Crystal, System, Functional, Mean NN distance [Å], out-of-plane distance between the outermost atoms [Å], Nearest-neighbour distance from a substitution site to the rest of the slab [Å]
LaCoNiP2, "(100)-oriented film, about 8 Å thick, with yttrium in place of the outermost lanthanum", GGA-PBEsol, 2.337, 5.955, 2.922